We ran evGW0 on NaNbS2 (P63/mmc) and found that its calculated E_g is 1.23 eV.
We ran HSE on SrNH (Pnma) and found that its calculated E_g is 3.10 eV.
When rhombohedral lanthanum gallate is calculated with DD-r2SCANH with spin-orbit coupling, the calculated E_g is 6.42 eV. As measured, LaGaO3 (orthorhombic perovskite, Pnma) has a band gap of 4.4 eV.
We ran r²SCAN on Pr3Si2 (P4/mbm) (remark: 4f levels left out) and found that its calculated E_g is 0.00 eV.